Simulation summary

When Cu$_2$O$_3$ (copper(III) oxide) (R$\bar{3}$c) is calculated with r²SCAN+U, the net moment is 0.0 μB/atom. When Ag$_2$RhSiSe$_5$ (P2$_1$/m) is calculated with r²SCAN+rVV10, the net moment is 0.0 μB/atom. When LaMnHfO$_5$ (Pc) is calculated with r²SCAN+U, the net moment is 0.0 μB/atom. We ran DFT-r2SCAN on Mg$_4$Ru$_2$O$_9$ (P$\bar{3}$c1) and found that its net moment is 0.0 μB/atom. We ran DFT-r2SCAN on NbVO$_5$ (Cc) and found that its net moment is 0.0 μB/atom. We ran DFT-r2SCAN on CuHfVO$_5$ (P2$_1$/c) and found that its net moment is 0.0 μB/atom. We ran DFT-r2SCAN on HfNb2O7 (C2/c) and found that its net moment is 0.0 μB/atom. We ran DFT-r2SCAN on La$_3$RhSe$_2$ (P$\bar{3}$m1) and found that its net moment is 0.0 μB/atom.